[DFT-r2SCAN] Ca5YIn6 (Immm): N_3d(EF) of Ca in states/(eV·Ca atom) = 0.34, N_4d(EF) of Y in states/(eV·Y atom) = 0.74, N_5s(EF) of In in states/(eV·In atom) = 0.045, N_5p(EF) of In in states/(eV·In atom) = 0.46
[DFT-r2SCAN] V2Nb2C3 (#12): N_4d(EF) of Nb in states/(eV·Nb atom) = 0.51, N_3d(EF) of V in states/(eV·V atom) = 1.04, N_2p(EF) of C in states/(eV·C atom) = 0.090